First-principles data

When cubic Mg₂Sn (under 1 GPa pressure) is calculated with DFT-PBE, the density of electronic states g(E) within roughly 0.2 eV on either side of the Fermi level is 0.074 states/eV per atom. When CoCu₂Ni [Cmmm, No. 65] is calculated with DFT-PBE, the density of electronic states g(E) within roughly 0.2 eV on either side of the Fermi level is 1.237 states/eV per atom, the Fermi velocity averaged over the Fermi surface is 2.394 10⁵ m/s, the spin polarization around the Fermi energy is -68.15 %, the largest single-site spin moment (m_max) is 1.660 Bohr magnetons, the polarization-averaged intraband plasma energy is 5.828 eV and the orientation-averaged ρλ product is 6.530 10⁻¹⁶ Ω m². We ran DFT-PBE on Co₂PdPt [Cmmm, No. 65] and found that its density of electronic states g(E) within roughly 0.2 eV on either side of the Fermi level is 1.191 states/eV per atom, its Fermi velocity averaged over the Fermi surface is 3.147 10⁵ m/s, its spin polarization around the Fermi energy is -70.33 %, its largest single-site spin moment (m_max) is 1.906 Bohr magnetons, its polarization-averaged intraband plasma energy is 6.232 eV and its orientation-averaged ρλ product is 6.820 10⁻¹⁶ Ω m². When N₅VW₄ [I4/m, No. 87] (under 4.5 GPa pressure) is calculated with DFT-PBE (remark: doubtful), the density of electronic states g(E) within roughly 0.2 eV on either side of the Fermi level is 0.523 states/eV per atom and the largest single-site spin moment (m_max) is 1.638 Bohr magnetons. When O₆Pb₂RuZr [I4mm, No. 107] is calculated with DFT-PBE, the density of electronic states g(E) within roughly 0.2 eV on either side of the Fermi level is 0.271 states/eV per atom, the spin polarization around the Fermi energy is -94.88 % and the largest single-site spin moment (m_max) is 1.588 Bohr magnetons. When Ti [Im3̄m, No. 229] is calculated with AM05, the density of electronic states g(E) within roughly 0.2 eV on either side of the Fermi level is 2.192 states/eV per atom and the Fermi velocity averaged over the Fermi surface is 3.076 10⁵ m/s. We ran DFT-PBEsol on cubic BaBiO3 [Fm-3m] and found that its density of electronic states g(E) within roughly 0.2 eV on either side of the Fermi level is 0.093 states/eV per atom and its relative energy vs. the C2/m polymorph is 24.81 meV atom⁻¹. When CoMnO₅Sr₂ [P4/mmm, No. 123] is calculated with DFT-PBE, the density of electronic states g(E) within roughly 0.2 eV on either side of the Fermi level is 0.667 states/eV per atom, the spin polarization around the Fermi energy is -76.71 % and the largest single-site spin moment (m_max) is 2.946 Bohr magnetons. We ran DFT-PBE on L11 PtCu [R-3m] (+2% biaxial strain in the (0001) plane) and found that its density of electronic states g(E) within roughly 0.2 eV on either side of the Fermi level is 0.486 states/eV per atom, its Fermi velocity averaged over the Fermi surface is 6.539 10⁵ m/s and its mean in-plane stress σ_∥ (positive = tensile) is 6.098 GPa. We ran DFT-PBEsol on MoN₃Nb₂ [P3̄m1, No. 164] and found that its density of electronic states g(E) within roughly 0.2 eV on either side of the Fermi level is 0.569 states/eV per atom. When NiAl7 [C2/m] (-2.25% biaxial strain in the (001) plane, other dimensions held) is calculated with DFT-PBE (remark: doubtful: the k-mesh, or the interpolation on it, may be too coarse), the density of electronic states g(E) within roughly 0.2 eV on either side of the Fermi level is 0.387 states/eV per atom. When HfNTi [Cmmm, No. 65] (+1.5% (001) biaxial strain) is calculated with vdW-DF-C09, the density of electronic states g(E) within roughly 0.2 eV on either side of the Fermi level is 0.454 states/eV per atom.